Computed values

According to transition-state theory on optB88-vdW//r²SCAN+rVV10, the reaction [C2H6N]* + HfCp2Cl2 → Cl* + [C2H6N]Hf(C5H5)2Cl (HfCp2Cl2 = dichlorobis(cyclopentadienyl)hafnium) at a full inhibitor layer of bis(dimethylamino)dimethylsilane (bound by SiMe2(NMe2)2 → SiC4H12N* + C2H6N*; 1.3 per nm²) on clean W(110) (10 Pa gas pressure, 1.48 nm² cell) (remark: not checked against measurements; from a constrained structure, not a true saddle; with estimated vibrations) has a log10 of the first-order rate constant for reaction of the adsorbed species, in s⁻¹, at 250 °C of -3.4.

According to r2SCAN meta-GGA, Cl on the Co site at the coincidence interface between B20 CoSi(001) and Ti-terminated TiN(111) (most stable site, solute coverage 1 atom per 1.15 nm², 6:15 coincidence cell, 0° rotation, TiN strained 1.5% and -2.4%) (remark: an idealized interface, with no sites tried inside the TiN; the host has moments that may be an artifact; the interface was relaxed in a higher electronic state) has a r_min(Cl–Co) measured from the solute of 2.11 Å, a r_min(Cl–Ti) measured from the solute of 2.29 Å, a r_min(Cl–Si) measured from the solute of 2.56 Å, a net Bader charge of the Cl solute of -0.93 e, a Hirshfeld magnetic moment on the Cl solute atom of 0.01 Bohr magnetons and a Voronoi cell volume of the Cl solute of 13.8 Å^3.